Li3InSe2Cl2 (space group P-4m2, tetragonal) by r²SCAN+rVV10 → G 12 GPa, elastic modulus 33 GPa